First-principles data

According to r2SCAN meta-GGA, an interstitial Mg atom in phosphosilicate glass with P/Si ratio 1/8 (charge state q = 0, arithmetic mean over cells) (remark: not checked against measurements; the glass is a bond-switching model; a lower path may be missing) has a ΔE‡ for 10 Å migration from the lowest-energy site of 2.97 eV. According to scalar-relativistic PBE0, an isolated pair of neutral Y and Ag atoms (lowest electronic state found, relative to the separate atoms) (remark: not checked against measurements) has an interatomic potential at 0.7 Å of 910.7 eV, an interatomic potential at 0.8 Å of 545.1 eV, an interatomic potential at 0.9 Å of 326.8 eV, an interatomic potential at 1 Å of 200.7 eV, an interatomic potential at 1.1 Å of 126.5 eV and an interatomic potential at 1.2 Å of 81.33 eV. At the transition-state theory on optB88-vdW//r2SCAN+rVV10 (no better than guessing on published processes) level, the initial uptake of Mo(CO)6 after the inhibitor methanesulfonic acid (100 Pa; a full layer wherever it stays) on clean Mo(110) vs. a-Si3N4, σ(NH2) = 4.3 nm⁻², σ(NH) = 4.3 nm⁻² (gas-phase precursor at a pressure of 10 Pa) (remark: r2SCAN+rVV10 missed its lab check on sticking probabilities; first steps on ideal surfaces, not a film's selectivity; one patch of a glass that a learned potential made; the slab has a lower form; this approach missed its lab check on selectivity; uptake on Mo(110) may be too low; uptake on Si3N4 may be too high) shows an orders of magnitude by which uptake on Mo(110) is faster than on Si3N4 at 150 °C of -5.9, an orders of magnitude by which uptake on Mo(110) is faster than on Si3N4 at 250 °C of -5.5 and an orders of magnitude by which uptake on Mo(110) is faster than on Si3N4 at 350 °C of -5.3. According to ωB97M-V//ωB97X-D3(BJ), the gas-phase dissociative ionization e⁻ + MoCp(CO)2 → MoCp(CO)⁺ + CO + 2 e⁻ (remark: not checked against measurements; far from the other functionals) has a 0 K thermochemical threshold energy of 8.30 eV. According to HSE06 on r2SCAN geometries, amorphous InGaZnO4 (non-defective) (remark: such values missed their lab check, which had only other elements; a learned potential made the glass) has an ensemble average of the mean ¹¹⁵In C_Q magnitude over 8 quenched structures of 211 MHz, a site-averaged absolute QCC (C_Q) of In-115, minimum among 8 quenched structures of 194 MHz, an average absolute indium-115 quadrupole coupling constant C_Q (largest of 8 quenched samples) of 241 MHz and a scatter (1σ) of the mean size of the quadrupole coupling C_Q of ¹¹⁵In (over 8 quenched samples) of 16 MHz. At the ωB97M(2)//PBE0-D3(BJ) level, the gas-phase reaction Ca(thd)2 → Ca(thd) + thd (thd: 2,2,6,6-tetramethyl-3,5-heptanedionato) (remark: not checked against measurements) shows a bond dissociation enthalpy (BDE) at 298 K of 515.7 kJ/mol. At the transition-state theory on HSE06-D3(BJ)//r2SCAN+rVV10 level, the reaction [CHO2]* + Mo(CO)6 → [CHO2]Mo(CO)5* + CO at a full inhibitor layer of HCOOH (bound by HCOOH + NH2* → CHO2* + NH3; 4.3 per nm²) on a-Si3N4 with 4.3 NH2/nm² and 4.3 NH/nm² (1.16 nm² slab cell, gas phase at 10 Pa) (remark: not checked against measurements; an unconfirmed saddle; its edge-sharing tetrahedra may be unusually reactive; one patch of a glass that a learned potential made; the slab has a lower form; with estimated vibrations) shows an Arrhenius activation energy at 250 °C, relative to the adsorbed state of 1.44 eV, a log10 of the rate constant from the adsorbed state in s⁻¹ at 250 °C of -0.9, a common logarithm of the rate coefficient for the reverse process (per second) at 250 °C of 7.1 and a log10 of the reactive sticking coefficient at 250 °C of -12.3. According to r2SCAN+rVV10, the reaction O-Hf(MeCp)2(OMe)* + H2O + H2O → O-Hf(MeCp)2(OH)* + MeOH + H2O (co-reactant's ligand exchange; following O-H* + Hf(MeCp)2Me(OMe) → O-Hf(MeCp)2(OMe)* + CH4; the grafted Hf is bonded to one O of the surface) on α-cristobalite SiO2(101) with 4.9 single silanols per nm² (1.63 nm² cell) has a distance between H and O at the transition state, the shorter of two bonds the reaction forms of 1.12 Å, a distance between H and O at the transition state, the longer of two bonds the reaction forms of 1.45 Å, a d(Hf–O) at the TS (bond formed) of 2.19 Å, a transition-state interatomic distance of the O–H bond broken in the reaction, smaller of two values of 1.04 Å, a transition-state interatomic distance of the O–H bond broken in the reaction, larger of two values of 1.31 Å and a R(Hf-O) in the transition-state geometry, bond broken of 2.28 Å.